DFT results

Formula; System; Method; Remark; Stiffness tensor element c11 [GPa]; Stiffness tensor element c22 [GPa]; Stiffness tensor element c33 [GPa]; Stiffness tensor element c23 [GPa]; Stiffness tensor element c13 [GPa]; Stiffness tensor element c12 [GPa]
polar orthorhombic (Pca21) HfO2 with La on 6.25% of the cation sites and Nb on 6.25% of the cation sites; stress-free, one quasi-random Hf28La2Nb2O64 cell, single domain, axis 1 the long one and 3 along the polarization as counted from fluorite; r2SCAN; not checked against measurements; 332; 392; 380; 130; 99; 131